r²SCAN gives hexagonal Ca2H3PO6 (space group No. 189) (+2.4% axial strain in the [0001] direction) an electron effective mass of 0.59 mₑ. LDA gives tetragonal Rb2LiBiCl6 (space group No. 123) an electron effective mass of 0.20 mₑ.